{"formula": "Ga2O3 with an amorphous structure", "case": "Ga atom (bonded to 4 O; to 5 O without the defect; 2.30 Å from the defect) at an O vacancy (charge 0; the missing O was bonded to 3 Ga; nearest metals Ga at 1.4 Å, Ga at 1.5 Å, Ga at 2.3 Å, Ga at 3.2 Å and Ga at 3.6 Å)", "xc": "LAK on r2SCAN geometries", "remark": "such values missed their lab check; a learned potential made the glass", "gallium-71 quadrupolar coupling C_Q [MHz]": -25.4}
{"formula": "non-crystalline In–Ga–Zn oxide with [In]:[Ga]:[Zn] = 1:3:2", "case": "Ga atom (bonded to 5 O at 1.81 to 2.04 Å), defect-free, quenched sample 7", "xc": "LAK on r2SCAN geometries", "remark": "such values missed their lab check; a learned potential made the glass", "gallium-71 quadrupolar coupling C_Q [MHz]": -15.4}
{"formula": "a-InGaO (In:Ga = 1:1)", "case": "Ga atom (bonded to 4 O; 2.99 Å from the defect) at an O vacancy holding one H (charge +1; as H on metal; the missing O was bonded to 3 In and 1 Ga; nearest metals Ga at 1.8 Å, In at 2.3 Å, In at 2.4 Å, Ga at 3.2 Å and In at 3.3 Å)", "xc": "LAK on r2SCAN geometries", "remark": "such values missed their lab check; a learned potential made the glass", "gallium-71 quadrupolar coupling C_Q [MHz]": 9.9}
{"formula": "amorphous InGaZnO4", "case": "Ga atom (bonded to 4 O at 1.80 to 1.92 Å), defect-free, quenched sample 4", "xc": "HSE06 on r2SCAN geometries", "remark": "such values missed their lab check; a learned potential made the glass", "gallium-71 quadrupolar coupling C_Q [MHz]": 23.2}
{"formula": "non-crystalline In–Ga–Zn oxide with [In]:[Ga]:[Zn] = 1:4:1", "case": "Ga atom (bonded to 4 O; 3.62 Å from the defect) at interstitial H (charge +1; as a hydroxyl; nearest metals Ga at 2.5 Å, Zn at 2.5 Å, In at 3.0 Å, Ga at 3.4 Å and In at 3.4 Å)", "xc": "DFT (r2SCAN)", "remark": "such values missed their lab check; a learned potential made the glass", "gallium-71 quadrupolar coupling C_Q [MHz]": -5.7, "electric field gradient asymmetry parameter": 0.24}
{"formula": "a-InGaO (In:Ga = 1:5)", "case": "Ga atom (bonded to 5 O; 3.82 Å from the defect) at interstitial H (charge -1; as H on metal; nearest metals Ga at 1.6 Å, Ga at 2.6 Å, Ga at 3.1 Å, Ga at 3.2 Å and Ga at 3.3 Å)", "xc": "DFT (r2SCAN)", "remark": "such values missed their lab check; a learned potential made the glass; usually not the lowest form at this charge", "gallium-71 quadrupolar coupling C_Q [MHz]": 11.9, "electric field gradient asymmetry parameter": 0.46}
{"formula": "non-crystalline In–Ga–Zn oxide with [In]:[Ga]:[Zn] = 2:1:1", "case": "Ga atom (bonded to 5 O; 3.84 Å from the defect) at an O vacancy (charge +2; the missing O was bonded to 4 In; nearest metals In at 2.1 Å, In at 2.5 Å, In at 2.6 Å, In at 2.7 Å and Zn at 3.6 Å)", "xc": "HSE06 on r2SCAN geometries", "remark": "such values missed their lab check; a learned potential made the glass", "gallium-71 quadrupolar coupling C_Q [MHz]": -13.5}
{"formula": "non-crystalline In–Ga–Zn oxide with [In]:[Ga]:[Zn] = 10:1:1", "case": "Ga atom (bonded to 4 O; 3.94 Å from the defect) at interstitial H (charge +1; as a hydroxyl; nearest metals In at 2.5 Å, In at 2.7 Å, Ga at 2.7 Å, In at 2.8 Å and In at 2.9 Å)", "xc": "HSE06 on r2SCAN geometries", "remark": "such values missed their lab check; a learned potential made the glass; includes a lasting rearrangement of the glass", "gallium-71 quadrupolar coupling C_Q [MHz]": -12.1}
{"formula": "amorphous In-Ga oxide (In:Ga = 3:1)", "case": "Ga atom (bonded to 4 O; 2.84 Å from the defect) at interstitial H (charge -1; as H on metal; nearest metals In at 1.8 Å, In at 2.0 Å, Ga at 2.8 Å, In at 3.0 Å and Ga at 3.7 Å)", "xc": "DFT (r2SCAN)", "remark": "such values missed their lab check; a learned potential made the glass; usually not the lowest form at this charge", "gallium-71 quadrupolar coupling C_Q [MHz]": 17.6, "electric field gradient asymmetry parameter": 0.59}
{"formula": "amorphous In-Ga-Zn oxide (In:Ga:Zn = 2:2:1)", "case": "Ga atom (neighbours O at 1.88, 1.90, 1.97 and 2.12 Å; H at 1.66 Å; nearest metal Zn at 2.74 Å; 1.66 Å from the defect) at interstitial H (charge -1; as H on metal; nearest metals Ga at 1.7 Å, Zn at 1.8 Å, Zn at 2.7 Å, Ga at 3.0 Å and Ga at 3.1 Å)", "xc": "HSE06 on r2SCAN geometries", "remark": "such values missed their lab check; a learned potential made the glass; usually not the lowest form at this charge", "gallium-71 quadrupolar coupling C_Q [MHz]": -23.7, "electric field gradient asymmetry parameter": 0.83}
{"formula": "a-GaZnO (Ga:Zn = 1:1)", "case": "Ga atom (bonded to 4 O; 3.13 Å from the defect) at interstitial H (charge -1; as H on metal; nearest metals Zn at 1.6 Å, Zn at 1.9 Å, Ga at 2.2 Å, Ga at 3.0 Å and Ga at 3.1 Å)", "xc": "DFT (r2SCAN)", "remark": "such values missed their lab check; a learned potential made the glass; usually not the lowest form at this charge", "gallium-71 quadrupolar coupling C_Q [MHz]": -15.2, "electric field gradient asymmetry parameter": 0.81}
{"formula": "a-GaZnO (Ga:Zn = 2:1)", "case": "Ga atom (bonded to 5 O at 1.84 to 2.19 Å), defect-free, quenched sample 1", "xc": "HSE06 on r2SCAN geometries", "remark": "such values missed their lab check; a learned potential made the glass; the sign means little, as η is near 1", "gallium-71 quadrupolar coupling C_Q [MHz]": 15.7}
{"formula": "amorphous In-Ga-Zn oxide (In:Ga:Zn = 1:1:4)", "case": "Ga atom (bonded to 4 O; 3.41 Å from the defect) at an O vacancy (charge 0; the missing O was bonded to 1 In and 3 Zn; nearest metals Zn at 1.5 Å, Zn at 1.7 Å, Zn at 1.8 Å, In at 2.3 Å and Zn at 3.3 Å)", "xc": "HSE06 on r2SCAN geometries", "remark": "such values missed their lab check; a learned potential made the glass", "gallium-71 quadrupolar coupling C_Q [MHz]": -14.5}
{"formula": "amorphous In-Ga-Zn oxide (In:Ga:Zn = 1:1:2)", "case": "Ga atom (with a share of the trapped electrons; neighbours O at 1.88, 1.88 and 1.93 Å; nearest metal Ga at 2.68 Å; 1.57 Å from the defect) at an O vacancy (charge 0; the missing O was bonded to 2 Ga and 1 Zn; nearest metals Ga at 1.6 Å, Ga at 1.6 Å, Zn at 2.4 Å, Zn at 3.2 Å and Zn at 3.6 Å)", "xc": "DFT (r2SCAN)", "remark": "such values missed their lab check; a learned potential made the glass", "gallium-71 quadrupolar coupling C_Q [MHz]": -15.1, "electric field gradient asymmetry parameter": 0.78}
{"formula": "amorphous In-Ga-Zn oxide (In:Ga:Zn = 3:1:2)", "case": "Ga atom (bonded to 4 O at 1.80 to 1.87 Å), defect-free, quenched sample 3", "xc": "HSE06 on r2SCAN geometries", "remark": "such values missed their lab check; a learned potential made the glass", "gallium-71 quadrupolar coupling C_Q [MHz]": 10.2}
{"formula": "a-InGaO (In:Ga = 2:1)", "case": "Ga atom (bonded to 5 O at 1.86 to 2.30 Å), defect-free, quenched sample 1", "xc": "HSE06 on r2SCAN geometries", "remark": "such values missed their lab check; a learned potential made the glass", "gallium-71 quadrupolar coupling C_Q [MHz]": -23.1}
{"formula": "a-GaZnO (Ga:Zn = 5:1)", "case": "Ga atom (with a share of the trapped electrons; neighbours O at 1.91, 1.96 and 1.99 Å; nearest metal Ga at 2.80 Å; 1.75 Å from the defect) at an O vacancy (charge 0; the missing O was bonded to 2 Ga and 2 Zn; nearest metals Ga at 1.5 Å, Ga at 1.7 Å, Zn at 2.5 Å, Zn at 2.6 Å and Ga at 3.3 Å)", "xc": "DFT (r2SCAN)", "remark": "such values missed their lab check; a learned potential made the glass", "gallium-71 quadrupolar coupling C_Q [MHz]": -24.7, "electric field gradient asymmetry parameter": 0.60}